Computed values

With r2SCAN, we obtain for Ru-for-Al substitution at the Σ5 (210)[001] symmetric tilt grain boundary in NiAl of CsCl type (Al substitutional site, 3.5 Å off the boundary plane, 1 solute/0.73 nm²) (remark: not checked against measurements) a segregation energy relative to a substitutional site in bulk NiAl (negative = favorable segregation) of 0.12 eV.